Simulation summary

When a free-standing 2D crystal of BiSbSeTe2 [R3m] (layer number N = 1) is calculated with PBE0@PBE (remark: doubtful), the E_vac − E_CBM is 3.97 eV.
When Be3MgO4(010) surface [Cm] (7.1 Å thin film) is calculated with r²SCAN, the E_vac − E_CBM is 1.50 eV.
We ran PBE on the (010) surface of monoclinic Li2ZrO3 [C2/c] (9.1 Å film) and found that its E_vac − E_CBM is 2.40 eV.
When InN2Sc(010) surface [Pmmn] (9.2 Å thin film) is calculated with PBE, the E_vac − E_CBM is 2.89 eV.